Computed values

(100) BaAl₂Sn₂ surface [#129], 5.1 Å slab | DFT-HSE06 (remark: doubtful: it includes the strain energy of another functional's geometry) | specific surface energy 0.53 J/m^2
Mg2CdHgTe4 [P3m1], (11-20) surface, 11.4 Å film | DFT-PBEsol | specific surface energy 0.26 J/m^2
(0001) MoRu₂ surface [#194], 6.5 Å slab | HSEsol (remark: doubtful: it includes the strain energy of another functional's geometry) | specific surface energy 2.45 J/m^2
CdZnSSe [Pmn21], (110) surface, 14.0 Å film | Stillinger-Weber (force field) | specific surface energy 0.80 J/m^2
(010) La₆NSe₃S₂ surface [#12], 18.4 Å slab | DFT-HSE06 (remark: doubtful: it includes the strain energy of another functional's geometry) | specific surface energy 0.88 J/m^2
(100) BaS₃ surface [#41], 3.4 Å slab | PET-MAD-S 1.6+D3(BJ) (machine-learned potential) | specific surface energy 0.41 J/m^2
(10-10) Ba₂Pd₆SiAs surface [#166], 7.7 Å slab | DFT-HSE06 (remark: doubtful: it includes the strain energy of another functional's geometry) | specific surface energy 0.94 J/m^2
ZrTiB4 [P6/mmm], (11-20) surface, 4.6 Å film | GAM (remark: doubtful: it includes the strain energy of another functional's geometry) | specific surface energy 4.17 J/m^2